{"formula": "aqueous-phase [Ru(C10H13N2O8)(H2O)]", "case": "octahedral, doublet, ligand bound by 2 amine N and 3 carboxyl O, protonated at carboxyl O; ligand, in any protonation state: ethylenediaminetetraacetate", "xc": "B3LYP-D4/C-PCM with no outer waters", "bond distance from ruthenium to the nearest carboxyl oxygen of the ligand [Å]": 1.996, "longest bonded Ru–O(carboxy) distance [Å]": 2.046, "d_min(Ru–Namine) [Å]": 2.059, "longest Ru–N(amine) bond length [Å]": 2.172, "length of the Ru–O(aqua) bond [Å]": 2.149}
{"formula": "aqueous-phase [Ru(C2H3O2)3(H2O)3]", "case": "octahedral, doublet, ligand bound by 3 carboxyl O; ligand, in any protonation state: acetate", "xc": "B3LYP-D4/C-PCM with no outer waters", "bond distance from ruthenium to the nearest carboxyl oxygen of the ligand [Å]": 2.016, "longest bonded Ru–O(carboxy) distance [Å]": 2.039, "shortest Ru–OH2 bond length [Å]": 2.072, "max. ruthenium–water bond length r(Ru–O_w) [Å]": 2.097}